Simulation summary

r2SCAN+rVV10 run on polar orthorhombic (Pca21) ZrO2 with La on 6.25% of the cation sites, compensating vacancies on 1.56% of the O sites and uncompensated vacancies on 1.56% of the O sites, stress-free, one quasi-random Zr30La2O62 cell, uniform polarization reversal through the tetragonal structure (remark: an electronic state is unsure) finished: mean travel of the anions relative to the cations = 0.482 Å, effective charge of an anion over its travel = -1.90 e
r2SCAN+rVV10 run on germanium-doped Hf0.5Zr0.5O2 in the polar Pca2_1 phase, Ge on 6.25% of cation sites, film orientation (001), biaxial strain -2%, one Hf15Zr15Ge2O64 SQS, switching path: uniform, via tetragonal finished: mean travel of the anions relative to the cations = 0.535 Å, effective charge of an anion over its travel = -2.00 e